DFT results

Calculations on Pd3Pt4Ge [I4/mmm, No. 139] with r2SCAN yield a volume of 15 Å³/atom.
Calculations on Tl3MnPu2Se6 [C2/m] with r2SCAN+rVV10 yield a volume of 28 Å³/atom.
Calculations on EuOsIrSi2 [I-4m2, No. 119] with r2SCAN yield a volume of 17 Å³/atom.
With r2SCAN, we obtain for Ca2Ni3CuSn4 [P-4m2, No. 115] a volume of 20 Å³/atom.
Calculations on ScHf2Rh3 [P4/mmm, No. 123] with r2SCAN yield a volume of 17 Å³/atom.
Calculations on La7HgBr12 [R-3, No. 148] with r2SCAN+rVV10 yield a volume of 34 Å³/atom.
Calculations on CaZnO2 [P3121, No. 152] with r2SCAN yield a volume of 14 Å³/atom.
Calculations on Ca3Cu2Ga4 [C2/m, No. 12] with r2SCAN yield a volume of 21 Å³/atom.
Calculations on Li3Mn2FeO6 [C2/m, No. 12] with r2SCAN+U yield a volume of 9 Å³/atom.
With r2SCAN+rVV10, we obtain for C14H14O2Se2 [P-1] a volume of 10 Å³/atom.
With r2SCAN, we obtain for Zr4CoAu [P4/mmm] a volume of 20 Å³/atom.
With r2SCAN, we obtain for Li8HgAl2 [R-3m, No. 166] a volume of 17 Å³/atom.
Calculations on Sr8GaRh3O16 [I-42m, No. 121] with r2SCAN yield a volume of 14 Å³/atom.
Calculations on Ba2Ag5Ga5 [Amm2] with r2SCAN yield a volume of 22 Å³/atom.
With r2SCAN, we obtain for Ni2PdGa2 [P4/mbm, No. 127] a volume of 13 Å³/atom.
With r2SCAN, we obtain for NbV3Ru4 [P4/mmm] a volume of 14 Å³/atom.
Calculations on Ba2MgGa2P4 [C2/m, No. 12] with r2SCAN yield a volume of 24 Å³/atom.
Calculations on Ca3Pd4Si2 [C2/m] with r2SCAN yield a volume of 20 Å³/atom.
Calculations on Mn3VSe8 [R-3m, No. 166] with r2SCAN+rVV10 yield a volume of 21 Å³/atom.
Calculations on Cs3AcO3 [Imma] with r2SCAN+rVV10 yield a volume of 27 Å³/atom.
With r2SCAN+rVV10, we obtain for La4RhPSe2 [P2/m, No. 10] a volume of 28 Å³/atom.
With r2SCAN, we obtain for Y3AsSe2 [Immm] a volume of 24 Å³/atom.
With r2SCAN, we obtain for BaCa2Ag2 [Cmc21, No. 36] a volume of 34 Å³/atom.
Calculations on Zn2V3O8 [P63mc, No. 186] with r2SCAN+U yield a volume of 11 Å³/atom.